Relaxed structures from a DFT study of randomly placed interstitial O atoms in Co2Si (Pnma); 12.0 per 100 lattice sites, begun with parallel moments

They can include metastable forms, forms that only their symmetry keeps from distorting, and reference structures, such as a clean host or a free molecule. Many lattices were held, and may come from another functional. Learned potentials proposed many of the starting structures, and made any amorphous part.

A periodic cell (128 Co, 23 O and 64 Si atoms, net moment 87.2 μB), relaxed in PBEsol with the lattice free:
215
Lattice="-10.0598 -3.6751 -7.3122 -10.0776 3.7171 7.317 -0.0198 11.1301 -7.3367" pbc="T T T"
Co -9.829 8.248 -12.836
Si -8.691 6.456 -11.939
Co -10.814 6.453 -11.345
O -7.533 7.411 -10.974
O -12.632 7.442 -10.948
Co -14.406 8.471 -10.541
Co -9.356 4.748 -10.446
Co -9.265 8.398 -10.446
Si -11.641 4.619 -10.189
Si -11.395 8.386 -9.97
Si -6.436 8.441 -10.039
Co -7.772 2.679 -9.241
Co -12.771 6.372 -9.213
Co -7.844 6.369 -9.229
Co -12.789 10.075 -9.24
Co -10.356 2.886 -9.105
Co -5.275 6.659 -9.059
Co -10.306 6.512 -8.863
Co -10.274 10.262 -8.878
Si -8.851 0.925 -8.306
Si -13.873 8.316 -8.279
Si -3.852 8.327 -8.317
Si -13.921 4.614 -8.234
Si -9.215 4.636 -8.052
Si -9.128 8.389 -8.094
Co -11.797 0.871 -7.755
Co -6.964 4.597 -7.812
Co -16.796 8.255 -7.779
Co -6.873 8.274 -7.79
Co -11.669 4.64 -7.736
Co -11.659 8.361 -7.741
O -10.051 -1.899 -7.263
O -10.064 1.878 -7.302
O -15.047 5.613 -7.252
O -5.001 5.649 -7.327
O -15.069 9.299 -7.335
O -5.093 9.272 -7.323
Co -8.344 -0.796 -6.889
Co -13.568 2.825 -6.864
Co -8.512 6.508 -6.895
Co -13.289 6.61 -6.854
Co -3.254 6.592 -6.867
Co -8.489 10.241 -6.895
Co -3.313 10.229 -6.85
Co -18.421 10.33 -6.877
Co -8.292 2.813 -6.83
Co -13.323 10.318 -6.838
Si -5.991 2.83 -6.577
Si -11.065 6.497 -6.501
Si -11.031 10.227 -6.55
Si -11.316 2.881 -6.383
Si -6.31 6.505 -6.383
Si -16.266 10.258 -6.36
Si -6.309 10.287 -6.389
Si -11.199 -0.872 -6.312
Si -16.304 6.543 -6.331
Si -1.213 10.232 -6.265
Co -9.887 8.38 -5.767
Co -9.9 4.645 -5.745
Co -9.809 0.814 -5.558
Co -14.83 1.069 -5.566
Co -4.784 4.65 -5.593
Co -19.922 8.285 -5.573
Co -14.84 8.257 -5.583
Co -4.844 8.26 -5.63
Co -14.831 11.943 -5.596
Co -14.898 4.498 -5.508
Co -7.309 0.95 -5.407
Co -12.36 1.091 -5.41
Co -7.326 4.531 -5.436
Co -17.415 4.784 -5.417
Co -7.388 8.287 -5.395
Co -17.374 8.5 -5.393
Co -12.335 8.48 -5.422
Co -12.313 12.031 -5.436
Co -12.355 -2.622 -5.343
Co -12.379 4.723 -5.218
Co -2.286 8.337 -5.22
Co -7.37 12.053 -5.188
Si -3.728 2.825 -4.674
Si -18.783 6.483 -4.674
Si -8.779 6.523 -4.68
Si -13.759 -0.93 -4.622
Si -8.844 2.851 -4.618
Si -13.722 6.467 -4.617
Si -3.666 6.56 -4.619
Si -3.679 10.115 -4.623
Si -8.815 10.243 -4.644
Si -8.469 -0.891 -4.415
Si -13.532 2.85 -4.44
Si -13.495 10.224 -4.405
Co -5.874 2.893 -4.166
Co -0.789 6.525 -4.207
Co -5.814 10.22 -4.162
Co -10.733 -1.016 -4.062
Co -5.976 -0.898 -4.091
Co -15.865 2.735 -4.126
Co -11.027 2.793 -4.118
Co -15.855 6.447 -4.067
Co -10.869 6.444 -4.119
Co -5.833 6.569 -4.103
Co -15.768 10.125 -4.139
Co -11.022 10.226 -4.112
O -12.552 0.006 -3.661
O -7.563 1.893 -3.669
O -2.513 1.891 -3.663
O -17.592 3.773 -3.679
O -2.516 5.524 -3.681
O -7.618 5.572 -3.675
O -7.578 9.268 -3.669
O -17.699 7.461 -3.623
O -12.551 7.467 -3.639
Co -4.265 0.863 -3.27
Co -19.353 4.774 -3.268
Co -9.159 12.05 -3.253
Co -9.316 0.916 -3.158
Co -14.372 1.035 -3.226
Co -9.368 4.576 -3.206
Co -4.284 4.568 -3.192
Co -14.107 4.704 -3.188
Co -9.27 8.266 -3.24
Co -4.078 8.331 -3.221
Co -14.344 8.396 -3.156
Co -14.362 12.072 -3.226
Si -11.639 4.652 -2.875
Si -6.615 12.038 -2.92
Si -6.433 0.875 -2.693
Si -16.477 0.978 -2.665
Si -11.445 1.008 -2.708
Si -6.402 4.646 -2.671
Si -1.336 4.59 -2.689
Si -16.355 4.738 -2.692
Si -6.269 8.315 -2.683
Si -16.468 8.401 -2.678
Si -11.383 8.46 -2.69
Si -11.372 12.008 -2.749
Co -7.777 -0.929 -2.107
Co -12.819 2.792 -2.116
Co -12.791 10.224 -2.108
Co -17.813 2.691 -1.959
Co -7.807 6.642 -1.955
Co -7.794 10.223 -1.952
Co -2.806 -0.781 -1.949
Co -7.866 2.922 -1.923
Co -2.795 2.876 -1.916
Co -12.786 6.415 -1.894
Co -2.764 6.525 -1.899
Co -7.786 13.756 -1.928
Co -5.302 2.665 -1.785
Co -10.365 2.922 -1.77
Co -15.272 2.968 -1.756
Co -5.283 10.312 -1.753
Co -15.319 -0.801 -1.744
Co -5.253 -0.844 -1.716
Co -0.209 2.861 -1.724
Co -10.31 6.513 -1.592
Co -10.287 10.254 -1.556
Co -5.29 6.485 -1.522
Co -15.321 6.595 -1.513
Si -18.965 0.924 -1.024
Si -13.932 0.92 -1.021
Si -8.92 12.009 -0.973
Si -8.814 0.878 -0.943
Si -3.915 4.705 -0.926
Si -13.887 8.365 -0.938
Si -4.105 0.949 -0.751
Si -14.063 4.706 -0.799
Si -9.182 4.669 -0.785
Si -9.149 8.362 -0.827
Co -11.829 0.908 -0.485
Co -1.816 0.854 -0.47
Co -11.696 4.657 -0.472
Co -6.95 4.722 -0.5
Co -6.884 8.337 -0.497
Co -11.693 8.382 -0.471
Co -11.812 12.062 -0.499
Co -16.84 0.856 -0.43
Co -6.628 0.931 -0.423
Co -16.687 4.655 -0.442
O -10.065 1.872 -0.051
O -15.106 1.868 -0.02
O -5.094 3.718 -0.009
O -10.108 13.047 0.011
Co -13.349 2.862 0.399
Co -8.434 6.524 0.391
Co -13.476 6.565 0.414
Co -8.488 10.229 0.39
Co -8.292 2.842 0.482
Co -3.281 2.754 0.477
Si -11.12 6.506 0.73
Si -6.068 6.503 0.724
Si -11.066 10.221 0.741
Si -11.215 2.882 0.914
Si -6.182 2.681 0.956
Si -16.256 2.879 0.953
Co -9.871 4.646 1.503
Co -14.896 4.688 1.504
Co -9.88 8.336 1.488
Co -4.833 0.895 1.566
Co -9.853 0.89 1.716
Co -17.379 1.095 1.914
Co -12.417 4.613 1.899
Co -7.314 4.812 1.884
Co -12.345 8.258 1.875
Si -13.858 2.848 2.63
Si -8.764 6.514 2.607
Si -8.744 2.738 2.695
Co -10.889 6.627 3.126
Co -5.818 2.762 3.173
Co -10.879 2.907 3.173
O -7.598 3.73 3.635
O -12.573 1.901 3.656
Co -9.307 4.791 4.02
Si -11.404 4.651 4.631
Co -10.301 2.857 5.576

A periodic cell (128 Co, 23 O and 64 Si atoms, net moment 85.3 μB), relaxed in PBEsol with the lattice free:
215
Lattice="5.047 -11.0932 0.0096 10.0638 7.3822 -0.0048 0.0018 -0.0116 14.6623" pbc="T T T"
O 10.065 -7.379 0.03
O 5.054 0.009 0.04
O 5.104 -9.304 0.074
O 10.103 -1.869 0.059
O 10.061 5.584 0.052
Co 6.782 -1.045 0.421
Co 11.866 -0.827 0.43
Co 6.785 -8.239 0.508
Co 11.631 -4.648 0.472
Co 1.733 -0.817 0.523
Co 6.72 2.673 0.48
Co 11.857 2.855 0.451
Co 6.909 -4.713 0.554
Si 9.167 -4.628 0.751
Si 3.955 -8.239 0.963
Si 3.941 -4.699 0.952
Si 13.812 -4.635 1.048
Si 3.869 -0.946 1.039
Si 8.894 -0.913 0.985
Si 3.836 2.748 1.047
Si 8.847 2.839 0.982
Co 5.33 -6.472 1.576
Co 5.314 -2.681 1.74
Co 10.324 0.801 1.72
Co 5.288 -10.358 1.806
Co 10.25 -6.403 1.785
Co 10.328 -2.893 1.817
Co 5.221 1.068 1.775
Co 10.332 4.52 1.775
Co 7.853 -2.885 1.881
Co 2.824 -2.782 1.945
Co 12.848 -2.611 1.935
Co 7.769 0.842 1.952
Co 12.855 0.992 1.989
Co 7.79 -6.472 2.091
Co 2.727 0.911 2.151
Co 7.759 4.636 2.168
Si 11.416 -0.974 2.699
Si 6.324 -0.881 2.7
Si 11.452 2.706 2.699
Si 11.405 -4.671 2.775
Si 6.343 2.837 2.77
Si 6.619 -8.319 2.883
Si 6.619 -4.63 2.899
Si 1.615 -0.969 2.922
Co 4.387 -8.392 3.189
Co 4.387 -4.684 3.158
Co 9.128 -4.602 3.215
Co 9.31 2.795 3.186
Co 4.11 -0.96 3.284
Co 9.278 -0.865 3.252
Co 4.127 2.771 3.271
Co 9.402 6.374 3.25
O 12.66 -3.676 3.661
O 7.545 -1.846 3.667
O 12.532 -0.04 3.749
O 7.512 1.829 3.706
O 2.363 -3.698 3.81
Co 6.004 -10.187 4.135
Co 6.018 -6.485 4.09
Co 10.994 -6.469 4.123
Co 5.765 -2.819 4.121
Co 10.875 -2.721 4.174
Co 5.735 0.823 4.179
Co 10.853 0.999 4.161
Co 10.713 4.675 4.239
Si 8.588 -6.456 4.434
Si 3.468 0.894 4.488
Si 8.424 4.585 4.479
Si 3.777 -6.434 4.552
Si 8.73 -2.831 4.634
Si 13.886 -2.762 4.635
Si 3.642 -2.737 4.621
Si 8.738 0.868 4.659
Co 7.373 -8.307 5.232
Co 7.325 -4.603 5.213
Co 2.294 -0.98 5.247
Co 12.375 -4.679 5.447
Co 12.443 -1.068 5.439
Co 7.267 -0.779 5.394
Co 2.28 -4.787 5.456
Co 7.245 2.796 5.462
Co 4.896 -8.201 5.55
Co 9.823 -4.761 5.574
Co 4.824 -4.672 5.551
Co 4.769 2.71 5.559
Co 9.772 2.849 5.577
Co 9.839 -0.965 5.825
Co 4.778 -0.929 5.795
Co 9.862 6.491 5.76
Si 6.143 -2.698 6.341
Si 11.319 -6.463 6.383
Si 11.188 -2.743 6.414
Si 11.276 0.816 6.438
Si 1.268 0.856 6.361
Si 6.037 -6.443 6.494
Si 5.931 0.936 6.582
Si 11.004 4.624 6.584
Co 8.302 -6.345 6.79
Co 3.185 -2.734 6.84
Co 8.24 -2.749 6.804
Co 8.197 0.866 6.846
Co 3.495 -6.475 6.855
Co 13.334 -2.886 6.877
Co 3.467 0.961 6.862
Co 8.517 4.574 6.896
O 5.108 -9.25 7.306
O 9.999 -7.318 7.304
O 4.988 -3.683 7.318
O 9.996 1.79 7.309
O 10.273 -3.825 7.45
Co 6.876 -8.253 7.699
Co 6.807 -4.633 7.731
Co 11.631 -0.967 7.785
Co 1.653 -0.913 7.758
Co 6.634 -0.941 7.779
Co 6.823 2.742 7.833
Co 11.817 2.779 7.8
Co 11.96 -4.808 7.872
Si 9.086 -0.965 8.086
Si 3.991 -0.925 8.067
Si 9.16 6.411 8.099
Si 3.828 -8.296 8.187
Si 3.879 -4.699 8.261
Si 8.927 -4.615 8.3
Si 3.939 2.701 8.276
Si 8.926 2.829 8.316
Co 5.286 -6.502 8.808
Co 5.287 0.928 8.883
Co 10.288 4.58 8.879
Co 5.297 -10.309 9.052
Co 10.381 -6.34 9.083
Co 5.33 -2.658 9.074
Co 10.315 0.87 9.092
Co 7.816 -6.409 9.239
Co 12.894 -2.879 9.215
Co 7.866 -2.672 9.166
Co 10.353 -2.732 9.164
Co 7.808 0.772 9.202
Co 12.807 0.792 9.229
Co 2.749 0.968 9.219
Co 2.742 -2.769 9.386
Co 7.81 4.603 9.477
Si 6.394 -8.353 9.923
Si 6.418 -4.666 9.948
Si 1.304 -1.014 10.021
Si 6.381 2.816 10.03
Si 11.467 2.837 10.028
Si 11.342 -0.91 10.065
Si 6.615 -0.961 10.214
Si 11.646 -4.625 10.259
Co 4.279 -8.236 10.447
Co 4.318 -0.966 10.4
Co 4.305 -4.575 10.453
Co 4.242 2.69 10.535
Co 9.348 2.794 10.532
Co 9.132 6.477 10.524
Co 9.36 -4.711 10.564
Co 9.092 -0.95 10.56
O 12.64 -1.828 10.943
O 2.556 -0.019 10.949
O 7.512 -7.428 11.009
O 2.553 -5.595 10.954
O 7.538 -3.745 10.993
O 7.515 1.833 10.994
Co 5.807 -10.09 11.418
Co 5.846 -6.366 11.398
Co 5.725 0.831 11.408
Co 10.977 4.6 11.394
Co 11.016 -6.512 11.453
Co 10.789 -2.809 11.527
Co 5.654 -2.748 11.473
Co 10.829 0.852 11.487
Si 3.386 -2.781 11.696
Si 8.588 4.627 11.774
Si 13.739 -2.846 11.94
Si 8.651 -2.733 11.938
Si 8.676 0.851 11.935
Si 3.712 -6.529 11.972
Si 8.824 -6.458 11.969
Si 3.629 0.949 12.005
Co 12.375 -4.618 12.517
Co 7.285 -0.925 12.512
Co 7.284 -8.411 12.749
Co 2.236 -4.605 12.741
Co 2.231 -1.025 12.747
Co 12.334 -0.895 12.721
Co 7.274 -4.801 12.774
Co 4.728 -4.659 12.848
Co 7.309 2.891 12.763
Co 4.776 -8.316 12.902
Co 4.724 -1.059 12.867
Co 9.779 2.906 12.908
Co 9.811 6.479 12.903
Co 9.836 -0.852 12.972
Co 4.796 2.685 12.957
Co 9.853 -4.625 13.109
Si 6.2 0.908 13.633
Si 6.214 -10.236 13.676
Si 11.237 -6.384 13.705
Si 11.238 -2.888 13.74
Si 6.185 -2.751 13.653
Si 11.306 0.907 13.741
Si 11.209 4.572 13.695
Si 5.929 -6.464 13.877
Co 8.284 -2.86 14.143
Co 3.499 -6.48 14.243
Co 8.246 -6.477 14.185
Co 13.369 -2.891 14.208
Co 3.313 -2.675 14.19
Co 8.313 0.822 14.191
Co 8.34 4.559 14.227
Co 3.29 0.997 14.271
O 10.004 1.859 14.649
O 5.063 -3.714 14.651

A periodic cell (128 Co, 23 O and 64 Si atoms, net moment 85.6 μB), relaxed in PBEsol with the lattice free:
215
Lattice="-10.0649 -7.4258 -0.0214 -10.0634 7.4207 -0.0358 -0.0411 0.0134 -14.644" pbc="T T T"
O -15.115 1.842 -14.67
O -9.894 3.624 -14.56
Co -13.508 -4.624 -14.287
Co -8.482 -4.618 -14.254
Co -18.611 -0.941 -14.289
Co -13.376 -0.854 -14.246
Co -8.205 -0.914 -14.167
Co -3.43 -0.913 -14.22
Co -13.383 2.867 -14.207
Co -8.184 2.641 -14.149
Si -11.139 -4.647 -13.897
Si -5.961 -0.953 -13.882
Si -5.936 2.767 -13.914
Si -11.174 6.504 -13.923
Si -16.418 -0.931 -13.732
Si -11.222 -0.843 -13.722
Si -16.34 2.807 -13.74
Si -11.234 2.759 -13.724
Co -9.935 -6.484 -13.154
Co -4.835 -2.841 -13.107
Co -9.854 0.928 -13.143
Co -4.844 0.906 -13.12
Co -14.883 -2.852 -12.959
Co -9.849 -2.805 -12.992
Co -14.933 0.808 -12.955
Co -9.941 4.784 -12.941
Co -12.361 -2.675 -12.776
Co -12.432 1.027 -12.759
Co -2.36 1.057 -12.767
Co -7.354 4.5 -12.762
Co -7.345 -2.846 -12.698
Co -7.317 0.799 -12.733
Co -17.5 0.861 -12.737
Co -12.414 4.669 -12.635
Si -13.795 -4.658 -12.044
Si -8.803 -4.621 -12.029
Si -13.806 -0.978 -11.995
Si -3.73 -0.988 -12.009
Si -18.855 -0.89 -12.035
Si -8.775 -0.889 -11.992
Si -8.868 2.787 -11.972
Si -13.588 2.827 -11.81
Co -10.928 -4.769 -11.512
Co -15.968 -0.83 -11.468
Co -5.852 -0.827 -11.485
Co -11.065 2.747 -11.471
Co -15.841 2.86 -11.506
Co -5.885 2.898 -11.485
Co -10.937 6.447 -11.493
Co -10.89 -1.02 -11.441
O -7.617 -5.508 -10.959
O -12.593 -3.716 -11.018
O -7.572 -1.855 -10.962
O -12.615 -0.002 -11.031
O -2.575 0.037 -11.027
O -7.598 1.877 -11.015
O -7.644 5.545 -11.007
Co -9.311 -6.592 -10.602
Co -9.315 -2.883 -10.582
Co -14.36 -2.71 -10.557
Co -4.131 -2.726 -10.596
Co -9.296 0.836 -10.567
Co -4.266 1.047 -10.59
Co -9.436 4.552 -10.562
Co -14.364 0.983 -10.539
Si -11.695 4.631 -10.276
Si -6.31 -2.823 -10.044
Si -11.43 -2.74 -10.021
Si -16.478 0.946 -10.031
Si -6.411 0.916 -10.029
Si -1.36 0.936 -9.976
Si -11.427 0.964 -10.037
Si -6.451 4.617 -10.012
Co -12.829 2.768 -9.508
Co -12.804 -0.993 -9.274
Co -2.79 -0.973 -9.258
Co -17.915 -0.74 -9.327
Co -7.81 -0.733 -9.27
Co -7.849 2.909 -9.271
Co -12.9 -4.778 -9.242
Co -7.813 -4.469 -9.245
Co -10.353 -4.674 -9.111
Co -15.389 -1.033 -9.065
Co -5.301 -0.879 -9.083
Co -10.336 2.741 -9.118
Co -5.321 2.689 -9.1
Co -10.362 6.469 -8.951
Co -10.291 -0.9 -8.891
Co -15.343 2.74 -8.913
Si -3.928 -2.869 -8.343
Si -13.924 -2.766 -8.334
Si -8.937 -2.666 -8.32
Si -13.9 0.993 -8.299
Si -8.98 4.73 -8.336
Si -9.249 -6.482 -8.136
Si -4.061 0.933 -8.094
Si -9.048 0.969 -8.137
Co -17.076 0.994 -7.864
Co -11.86 4.711 -7.864
Co -11.798 -2.768 -7.771
Co -6.785 -2.78 -7.807
Co -11.704 0.964 -7.8
Co -6.858 4.776 -7.757
Co -6.65 0.942 -7.748
Co -1.64 0.981 -7.734
O -15.158 -3.658 -7.387
O -10.145 3.717 -7.375
O -10.029 -3.724 -7.348
O -4.991 -1.843 -7.289
O -14.973 -0.082 -7.322
Co -18.609 -0.916 -6.969
Co -13.546 2.794 -6.972
Co -8.483 -0.921 -6.922
Co -3.196 -0.839 -6.876
Co -8.293 2.791 -6.884
Co -13.376 -4.672 -6.831
Co -8.267 -4.63 -6.82
Co -13.295 -1.037 -6.85
Si -11.028 -0.894 -6.6
Si -16.036 2.755 -6.64
Si -11.017 6.514 -6.585
Si -16.37 -0.895 -6.426
Si -6.238 -0.836 -6.38
Si -11.343 2.745 -6.424
Si -6.169 2.722 -6.355
Si -11.241 -4.676 -6.327
Co -9.882 -6.476 -5.79
Co -4.816 0.931 -5.781
Co -9.87 0.968 -5.836
Co -4.842 -2.908 -5.569
Co -14.885 -2.752 -5.618
Co -9.874 -2.73 -5.605
Co -14.864 0.932 -5.618
Co -9.851 4.686 -5.625
Co -17.382 1.069 -5.471
Co -12.348 4.772 -5.46
Co -7.332 -2.645 -5.42
Co -12.376 0.977 -5.416
Co -2.332 0.969 -5.373
Co -7.353 4.75 -5.369
Co -7.385 1.029 -5.347
Co -12.348 -2.773 -5.239
Si -18.85 -0.892 -4.732
Si -8.734 -0.932 -4.684
Si -3.744 -0.925 -4.687
Si -13.744 2.763 -4.704
Si -8.737 2.789 -4.665
Si -8.814 -4.664 -4.609
Si -13.725 -1.014 -4.616
Si -13.529 -4.629 -4.454
Co -10.862 -0.958 -4.21
Co -15.924 2.689 -4.169
Co -10.877 2.727 -4.179
Co -10.995 -4.68 -4.09
Co -15.875 -1.014 -4.136
Co -5.844 -0.992 -4.092
Co -5.738 2.686 -4.113
Co -10.903 6.413 -4.115
O -7.554 -3.673 -3.698
O -17.632 -0.005 -3.716
O -12.582 0.018 -3.66
O -12.596 3.737 -3.689
O -7.579 -0.021 -3.597
O -2.507 -0.009 -3.626
O -7.514 3.706 -3.624
Co -14.146 -2.787 -3.251
Co -14.302 1.049 -3.263
Co -9.25 1.045 -3.302
Co -9.24 4.749 -3.258
Co -9.267 -6.415 -3.229
Co -9.333 -2.686 -3.201
Co -4.22 -2.66 -3.196
Co -4.219 0.968 -3.204
Si -11.591 -2.831 -2.913
Si -11.381 -6.441 -2.671
Si -16.33 -2.794 -2.708
Si -6.366 -2.743 -2.668
Si -16.434 0.954 -2.705
Si -11.393 0.995 -2.708
Si -11.365 4.667 -2.675
Si -6.329 0.944 -2.649
Co -12.775 -4.692 -2.117
Co -7.783 -4.793 -1.965
Co -17.782 -1.03 -1.995
Co -12.752 -1.074 -1.94
Co -7.738 -1.072 -1.894
Co -2.737 -1.044 -1.917
Co -10.26 -0.797 -1.863
Co -7.783 2.597 -1.898
Co -12.802 2.696 -1.949
Co -15.266 -0.764 -1.753
Co -10.284 2.784 -1.762
Co -15.312 2.895 -1.797
Co -10.284 -4.594 -1.555
Co -5.217 -0.891 -1.553
Co -5.219 2.794 -1.579
Co -10.29 6.508 -1.568
Si -13.954 -2.87 -1.004
Si -13.818 0.906 -0.979
Si -8.957 4.704 -0.991
Si -8.851 -2.839 -0.94
Si -9.109 -6.486 -0.825
Si -4.104 -2.762 -0.779
Si -9.046 0.881 -0.791
Si -3.97 0.934 -0.817
Co -11.819 -2.895 -0.504
Co -16.907 0.824 -0.466
Co -11.589 0.945 -0.451
Co -1.669 0.933 -0.454
Co -6.84 4.53 -0.488
Co -11.919 4.654 -0.487
Co -6.605 -2.823 -0.411
Co -6.649 0.898 -0.436
O -10.178 -1.85 -0.178
O -15.12 -1.851 -0.055

A periodic cell (128 Co and 64 Si atoms, net moment 28.5 μB), relaxed in PBEsol with the lattice free:
192
Lattice="-9.6233 -3.6798 -6.9708 -9.6227 3.6792 6.9703 0.0002 11.0368 -6.9697" pbc="T T T"
Co -11.848 8.277 -11.981
Co -7.037 8.277 -11.981
Si -8.175 6.438 -11.187
Co -10.453 6.437 -10.907
Co -8.794 4.598 -10.004
Co -13.605 8.277 -10.003
Co -8.794 8.277 -10.004
Si -11.071 4.598 -9.723
Si -11.071 8.277 -9.723
Si -6.259 8.277 -9.723
Co -12.209 6.438 -8.93
Co -7.398 6.438 -8.93
Co -9.804 -0.92 -8.496
Co -9.804 2.759 -8.496
Co -14.615 6.438 -8.495
Co -9.804 6.438 -8.495
Co -4.992 6.438 -8.495
Co -14.615 10.117 -8.495
Co -9.804 10.117 -8.495
Co -4.992 10.117 -8.495
Si -8.663 0.919 -7.704
Si -13.475 4.598 -7.703
Si -8.664 4.598 -7.704
Si -13.475 8.277 -7.703
Si -8.663 8.277 -7.703
Si -3.852 8.277 -7.703
Co -11.199 0.919 -7.423
Co -11.199 4.598 -7.422
Co -6.387 4.598 -7.422
Co -16.01 8.277 -7.422
Co -11.199 8.277 -7.422
Co -6.387 8.277 -7.422
Co -8.048 -0.921 -6.518
Co -12.859 2.758 -6.518
Co -8.049 2.758 -6.518
Co -12.86 6.437 -6.517
Co -8.048 6.437 -6.517
Co -3.237 6.437 -6.517
Co -17.671 10.116 -6.517
Co -12.86 10.116 -6.517
Co -8.048 10.116 -6.517
Co -3.237 10.117 -6.517
Si -10.582 -0.921 -6.239
Si -10.581 2.759 -6.239
Si -5.77 2.759 -6.239
Si -15.393 6.437 -6.239
Si -10.582 6.438 -6.239
Si -5.771 6.438 -6.238
Si -15.393 10.117 -6.238
Si -10.582 10.117 -6.238
Si -5.77 10.117 -6.238
Si -0.959 10.117 -6.238
Co -9.443 -2.76 -5.446
Co -9.442 0.919 -5.446
Co -14.254 4.598 -5.445
Co -9.443 4.598 -5.445
Co -4.631 4.598 -5.445
Co -14.254 8.277 -5.445
Co -9.443 8.277 -5.445
Co -4.631 8.277 -5.445
Co -11.848 0.919 -5.011
Co -7.037 0.92 -5.011
Co -16.66 4.599 -5.011
Co -11.848 4.599 -5.011
Co -7.037 4.599 -5.011
Co -2.225 4.599 -5.01
Co -16.66 8.278 -5.01
Co -11.848 8.278 -5.01
Co -7.037 8.278 -5.01
Co -2.225 8.278 -5.01
Co -11.848 11.957 -5.01
Co -7.037 11.957 -5.01
Si -12.986 -0.92 -4.217
Si -8.175 -0.92 -4.217
Si -12.986 2.759 -4.217
Si -8.175 2.759 -4.216
Si -3.363 2.759 -4.216
Si -17.798 6.438 -4.216
Si -12.986 6.438 -4.216
Si -8.175 6.438 -4.216
Si -3.363 6.438 -4.216
Si -12.986 10.117 -4.216
Si -8.175 10.117 -4.216
Si -3.363 10.118 -4.215
Co -10.453 -0.921 -3.938
Co -5.641 -0.921 -3.938
Co -15.264 2.758 -3.938
Co -10.453 2.758 -3.938
Co -5.641 2.758 -3.937
Co -15.264 6.437 -3.938
Co -10.453 6.437 -3.937
Co -5.641 6.438 -3.937
Co -0.83 6.438 -3.937
Co -15.264 10.116 -3.937
Co -10.453 10.117 -3.937
Co -5.641 10.117 -3.937
Co -13.605 0.919 -3.034
Co -8.794 0.919 -3.034
Co -3.982 0.919 -3.033
Co -18.417 4.598 -3.034
Co -13.605 4.598 -3.034
Co -8.794 4.598 -3.033
Co -3.982 4.598 -3.033
Co -13.605 8.277 -3.033
Co -8.794 8.278 -3.033
Co -3.982 8.278 -3.033
Co -13.605 11.956 -3.033
Co -8.794 11.957 -3.033
Si -15.882 0.919 -2.754
Si -11.071 0.919 -2.754
Si -6.259 0.919 -2.754
Si -15.882 4.598 -2.754
Si -11.071 4.598 -2.753
Si -6.259 4.598 -2.753
Si -1.448 4.598 -2.753
Si -15.882 8.277 -2.753
Si -11.071 8.277 -2.753
Si -6.259 8.277 -2.753
Si -11.071 11.956 -2.753
Si -6.259 11.956 -2.753
Co -12.21 -0.92 -1.96
Co -7.398 -0.92 -1.96
Co -17.021 2.759 -1.96
Co -12.209 2.759 -1.96
Co -7.398 2.759 -1.96
Co -2.586 2.759 -1.96
Co -17.021 6.438 -1.96
Co -12.209 6.438 -1.959
Co -7.398 6.438 -1.96
Co -2.586 6.438 -1.959
Co -12.209 10.117 -1.959
Co -7.398 10.117 -1.959
Co -14.615 2.759 -1.525
Co -9.803 2.759 -1.525
Co -4.992 2.76 -1.525
Co -14.615 6.438 -1.525
Co -9.803 6.438 -1.525
Co -4.992 6.438 -1.525
Co -9.804 10.117 -1.525
Co -9.803 13.796 -1.524
Si -18.286 0.919 -0.733
Si -13.475 0.919 -0.734
Si -8.663 0.919 -0.733
Si -3.852 0.92 -0.733
Si -13.474 4.598 -0.733
Si -8.663 4.598 -0.733
Si -3.851 4.599 -0.733
Si -13.475 8.277 -0.732
Si -8.663 8.278 -0.733
Si -8.663 11.957 -0.732
Co -16.01 0.919 -0.453
Co -11.199 0.919 -0.452
Co -6.387 0.92 -0.452
Co -1.576 0.92 -0.452
Co -16.01 4.598 -0.452
Co -11.198 4.598 -0.452
Co -6.387 4.599 -0.452
Co -11.198 8.278 -0.452
Co -6.387 8.278 -0.452
Co -11.199 11.957 -0.451
Co -12.86 2.758 0.453
Co -8.048 2.758 0.453
Co -3.237 2.759 0.453
Co -12.86 6.437 0.453
Co -8.048 6.438 0.453
Co -8.048 10.117 0.453
Si -15.393 2.759 0.731
Si -10.581 2.759 0.732
Si -5.77 2.759 0.732
Si -10.582 6.438 0.732
Si -5.77 6.438 0.731
Si -10.582 10.117 0.732
Co -14.254 0.92 1.525
Co -9.442 0.92 1.525
Co -4.631 0.92 1.525
Co -14.254 4.598 1.525
Co -9.442 4.599 1.525
Co -4.631 4.599 1.525
Co -9.442 8.278 1.525
Co -9.442 11.957 1.525
Co -11.848 4.599 1.96
Co -7.037 4.599 1.96
Si -12.986 2.759 2.754
Si -8.175 2.759 2.754
Si -8.174 6.438 2.754
Co -10.452 2.759 3.033
Co -5.641 2.759 3.033
Co -10.452 6.438 3.033
Co -8.793 4.599 3.937
Si -11.07 4.599 4.217
Co -12.209 2.76 5.011
Co -7.398 2.76 5.011
